First-principles data

1. hexagonal Ti4InSnC2 (P-6m2): DFT (PBEsol) average volume per atom 15 Å³/atom
2. tetragonal CaVNiAs2 (I-4m2), in the unit cell of SrVNiAs2: DFT (PBEsol) net magnetic moment μ 0.2 μB/atom
3. monoclinic K2H2Se (C2/c): HSE06 hybrid DFT average volume per atom 23 Å³/atom
4. monoclinic Al2Te3Se2 (Cm): r2SCAN+D4 average high-frequency dielectric constant 10.51, polarization-averaged long-wavelength refractive index 3.241
5. orthorhombic Ga2AlAs3 (Pmm2): r2SCAN meta-GGA lowest zone-center optical phonon frequency (negative if imaginary) 60.14 cm^-1, lattice thermal conductivity at 300 K, averaged over x, y and z 33.06 W/m-K, average lattice thermal conductivity of the isotopically pure crystal at 300 K 33.63 W/m-K
6. monoclinic PbSe (lead monoselenide) (P21/m), at p = 1.5 GPa: DFT (PBEsol) (remark: without LO-TO splitting) highest-frequency Γ mode without LO–TO splitting 160 cm^-1
7. monoclinic Ba2LaZrO6 (C2/m), -0.8% [010] uniaxial strain: optB88-vdW D(E) averaged from about 0.2 eV below to about 0.2 eV above E_F 1.086 states/eV per atom
8. monoclinic Ca2La2O2S3 (C2/m): MGGAC (remark: doubtful) directionally averaged hole effective mass (harmonic mean) 1.132 m_0
9. cubic PdPtSi (F-43m): vdW-DF3-opt2 E_form -0.6 eV/atom
10. hexagonal Ta4ZnC2S (P-6m2): r2SCAN+SOC E_form -0.6 eV/atom
11. SnTiO3 (P21/m): r2SCAN meta-GGA mean bond length between the Sn site and its 5 nearest neighbours 2.443 Å
12. cubic HfPdGe (F-43m): DFT (PBEsol) average electron effective mass 0.63 m_0